Simulation summary

We ran DFT (PBEsol) on Sn2SiGeO8 (space group C2) and found that its calculated density is 4.081 g cm⁻³, its ⟨d_NN⟩ is 1.741 Å, its cell length a is 7.039 Å, its b is 7.028 Å, its lattice parameter c is 7.668 Å and its cell angle beta (conventional cell) is 90.37 degrees.
When ordered CuMnGaSe2.5S0.5 (space group P1) is calculated with DFT (PBEsol) (remark: not the ground state), the calculated density is 5.116 g cm⁻³, the ⟨d_NN⟩ is 2.351 Å, the cell length a is 6.826 Å, the b is 6.838 Å, the lattice parameter c is 6.839 Å and the mean S–neighbor distance (4 nearest neighbors) is 2.272 Å.
When MnCdAl4O8 (space group F-43m) is calculated with HSE06 hybrid DFT, the calculated density is 4.694 g cm⁻³, the ⟨d_NN⟩ is 1.947 Å, the cell length a is 8.294 Å, the mean Cd–neighbor distance (4 nearest neighbors) is 2.086 Å and the mean Mn–neighbor distance (4 nearest neighbors) is 2.036 Å.
We ran DFT (PBEsol) on Cu2Al3Mo (space group Imm2) and found that its calculated density is 6.131 g cm⁻³, its ⟨d_NN⟩ is 2.473 Å, its cell length a is 4.030 Å, its b is 7.762 Å, its lattice parameter c is 5.264 Å and its mean Al–neighbor distance (12 nearest neighbors) is 2.744 Å.
When ordered Sr0.25Ca0.75ZrO3 (space group P-42m) is calculated with HSE06 hybrid DFT, the calculated density is 4.764 g cm⁻³, the ⟨d_NN⟩ is 2.162 Å, the cell length a is 5.682 Å, the lattice parameter c is 8.256 Å, the mean Sr–neighbor distance (8 nearest neighbors) is 2.715 Å and the mean Ca–neighbor distance (8 nearest neighbors) is 2.668 Å.
We ran r2SCAN meta-GGA on Au2CoY8 (space group C2/m) and found that its calculated density is 6.656 g cm⁻³, its ⟨d_NN⟩ is 2.870 Å, its cell length a is 17.44 Å, its b is 5.137 Å, its lattice parameter c is 6.758 Å and its cell angle beta (conventional cell) is 106.4 degrees.
We ran DFT (PBEsol) on Mn3LiNaTe4 (space group Cm) and found that its calculated density is 4.750 g cm⁻³, its ⟨d_NN⟩ is 2.731 Å, its cell length a is 16.65 Å, its b is 4.335 Å, its lattice parameter c is 7.682 Å and its cell angle beta (conventional cell) is 117.2 degrees.
In the lab, ZnCaSO (hexagonal, P63mc) shows a density of 3.66 g/cm³ (calculated from lattice parameters). When ZnCaSO (space group Pmm2) is calculated with DFT (PBEsol), the calculated density is 3.793 g cm⁻³, the ⟨d_NN⟩ is 2.254 Å, the cell length a is 3.617 Å, the b is 4.792 Å, the lattice parameter c is 7.755 Å and the mean O–neighbor distance (6 nearest neighbors) is 2.617 Å.
We ran r2SCAN meta-GGA on ZrTi5Fe4Cu2 (space group I4/mmm) and found that its calculated density is 6.854 g cm⁻³, its ⟨d_NN⟩ is 2.577 Å, its cell length a is 4.229 Å, its lattice parameter c is 18.45 Å, its mean Zr–neighbor distance (8 nearest neighbors) is 2.641 Å and its mean Ti–neighbor distance (8 nearest neighbors) is 2.610 Å.
We ran HSE06 hybrid DFT on Ga3In2AlPAs5 (space group R3) and found that its calculated density is 4.994 g cm⁻³, its ⟨d_NN⟩ is 2.468 Å, its cell length a is 7.057 Å, its lattice parameter c is 20.16 Å, its mean In–neighbor distance (4 nearest neighbors) is 2.593 Å and its mean Al–neighbor distance (4 nearest neighbors) is 2.430 Å.
When Ru5Fe3Ir (space group Imm2) is calculated with DFT (PBEsol), the calculated density is 12.65 g cm⁻³, the ⟨d_NN⟩ is 2.590 Å, the cell length a is 3.655 Å, the b is 7.926 Å, the lattice parameter c is 7.838 Å and the mean Ru–neighbor distance (12 nearest neighbors) is 2.613 Å.
We ran DFT (PBEsol) on ordered CdSe0.25S0.75 (space group P-43m) and found that its calculated density is 5.060 g cm⁻³, its ⟨d_NN⟩ is 2.544 Å, its cell length a is 5.897 Å, its mean S–neighbor distance (4 nearest neighbors) is 2.533 Å and its mean Se–neighbor distance (4 nearest neighbors) is 2.615 Å.
We ran r2SCAN+D3(BJ) on ordered OsOBr1.5Cl0.5 (space group C2) and found that its calculated density is 6.994 g cm⁻³, its ⟨d_NN⟩ is 2.178 Å, its cell length a is 5.255 Å, its b is 11.82 Å, its lattice parameter c is 5.258 Å and its cell angle beta (conventional cell) is 90.22 degrees.
We ran DFT (PBEsol) on Pt6Rh2CoSc3 (space group C2/m) and found that its calculated density is 14.57 g cm⁻³, its ⟨d_NN⟩ is 2.737 Å, its cell length a is 9.600 Å, its b is 5.513 Å, its lattice parameter c is 6.763 Å and its cell angle beta (conventional cell) is 90.35 degrees.
When ordered K0.5Na0.25Li0.25AgI2 (space group P222) is calculated with r2SCAN meta-GGA, the calculated density is 4.334 g cm⁻³, the ⟨d_NN⟩ is 2.836 Å, the cell length a is 7.813 Å, the b is 8.448 Å, the lattice parameter c is 9.026 Å and the mean Li–neighbor distance (4 nearest neighbors) is 2.828 Å.
We ran HSE06 hybrid DFT on ordered Ag2GeS2Te0.5Se0.5 (space group Cm) and found that its calculated density is 5.119 g cm⁻³, its ⟨d_NN⟩ is 2.362 Å, its cell length a is 7.218 Å, its b is 12.05 Å, its lattice parameter c is 6.800 Å and its cell angle beta (conventional cell) is 91.35 degrees.
We ran DFT (PBEsol) on Fe5Co2Rh (space group I4/mmm) and found that its calculated density is 8.951 g cm⁻³, its ⟨d_NN⟩ is 2.470 Å, its cell length a is 5.704 Å, its lattice parameter c is 5.701 Å, its mean Rh–neighbor distance (8 nearest neighbors) is 2.470 Å and its mean Co–neighbor distance (8 nearest neighbors) is 2.470 Å.
When Zn3Cd3S2Te3Se (space group Pm) is calculated with r2SCAN meta-GGA, the calculated density is 5.355 g cm⁻³, the ⟨d_NN⟩ is 2.508 Å, the cell length a is 7.375 Å, the b is 4.266 Å, the lattice parameter c is 10.44 Å and the cell angle beta (conventional cell) is 90.16 degrees.
We ran DFT (PBEsol) on Nb3CrC4 (space group Pm-3m) and found that its calculated density is 7.460 g cm⁻³, its ⟨d_NN⟩ is 2.192 Å, its mean Nb–neighbor distance (6 nearest neighbors) is 2.192 Å and its mean Cr–neighbor distance (6 nearest neighbors) is 2.192 Å.
We ran r2SCAN meta-GGA on PtLa4SeTe2 (space group Imma) and found that its calculated density is 7.105 g cm⁻³, its ⟨d_NN⟩ is 3.080 Å, its cell length a is 8.685 Å, its b is 12.83 Å, its lattice parameter c is 9.100 Å and its mean Te–neighbor distance (6 nearest neighbors) is 3.256 Å.
We ran r2SCAN meta-GGA on IrCo3Ce2B4C2 (space group C222) and found that its calculated density is 8.745 g cm⁻³, its ⟨d_NN⟩ is 1.886 Å, its cell length a is 5.171 Å, its b is 10.17 Å, its lattice parameter c is 5.175 Å and its mean Ir–neighbor distance (4 nearest neighbors) is 2.140 Å.
We ran r2SCAN meta-GGA on PbTaSeS (space group C2/m) and found that its calculated density is 8.933 g cm⁻³, its ⟨d_NN⟩ is 2.625 Å, its cell length a is 37.30 Å, its b is 3.417 Å, its lattice parameter c is 5.895 Å and its cell angle beta (conventional cell) is 98.97 degrees.
When Hg4MgCa3As4 (space group P1) is calculated with DFT (PBEsol), the calculated density is 7.055 g cm⁻³, the ⟨d_NN⟩ is 2.756 Å, the cell length a is 5.466 Å, the b is 8.056 Å, the lattice parameter c is 8.060 Å and the mean Ca–neighbor distance (9 nearest neighbors) is 3.156 Å.
When Ru2VSi (space group P42/mmc) is calculated with r2SCAN meta-GGA, the calculated density is 9.057 g cm⁻³, the ⟨d_NN⟩ is 2.534 Å, the cell length a is 5.925 Å, the lattice parameter c is 5.873 Å and the mean Si–neighbor distance (8 nearest neighbors) is 2.534 Å.
When ordered Zr0.5Ti0.5Te0.5SeS0.5 (space group P2/m) is calculated with r2SCAN+D3(BJ), the calculated density is 5.197 g cm⁻³, the ⟨d_NN⟩ is 2.565 Å, the cell length a is 6.383 Å, the b is 3.655 Å, the lattice parameter c is 12.52 Å and the cell angle beta (conventional cell) is 92.13 degrees.
When Cu3Ru3Co (space group Imm2) is calculated with r2SCAN meta-GGA, the calculated density is 10.37 g cm⁻³, the ⟨d_NN⟩ is 2.556 Å, the cell length a is 2.658 Å, the b is 3.662 Å, the lattice parameter c is 18.18 Å and the mean Ru–neighbor distance (12 nearest neighbors) is 2.622 Å.
We ran DFT (PBEsol) on CrMn4RbS8 (space group Cm) and found that its calculated density is 4.432 g cm⁻³, its ⟨d_NN⟩ is 2.354 Å, its cell length a is 17.24 Å, its b is 3.319 Å, its lattice parameter c is 8.303 Å and its cell angle beta (conventional cell) is 104.6 degrees.
When Rh2LaO6 (space group P-31m) is calculated with r2SCAN meta-GGA, the calculated density is 6.100 g cm⁻³, the ⟨d_NN⟩ is 2.017 Å, the cell length a is 5.193 Å, the lattice parameter c is 5.137 Å and the mean Rh–neighbor distance (6 nearest neighbors) is 1.966 Å.
When AuAg5CuPd (space group Fmm2) is calculated with r2SCAN meta-GGA, the calculated density is 11.53 g cm⁻³, the ⟨d_NN⟩ is 2.794 Å, the mean Au–neighbor distance (12 nearest neighbors) is 2.894 Å and the mean Ag–neighbor distance (12 nearest neighbors) is 2.857 Å.
We ran DFT (PBEsol) on ordered Cd0.75Mg0.125Zn0.125S (space group Pm) and found that its calculated density is 4.452 g cm⁻³, its ⟨d_NN⟩ is 2.461 Å, its cell length a is 7.046 Å, its b is 4.062 Å, its lattice parameter c is 13.50 Å and its cell angle beta (conventional cell) is 99.98 degrees.
We ran r2SCAN meta-GGA on ScFeO3 (space group Pnma) and found that its calculated density is 4.777 g cm⁻³, its ⟨d_NN⟩ is 2.007 Å, its cell length a is 5.392 Å, its b is 7.582 Å, its lattice parameter c is 5.061 Å and its mean Fe–neighbor distance (6 nearest neighbors) is 2.015 Å.
We ran HSE06 hybrid DFT on ordered RbO2I0.25Cl0.75 (space group Imm2) and found that its calculated density is 3.398 g cm⁻³, its ⟨d_NN⟩ is 1.962 Å, its cell length a is 6.472 Å, its b is 15.91 Å, its lattice parameter c is 6.672 Å and its mean Cl–neighbor distance (2 nearest neighbors) is 1.554 Å.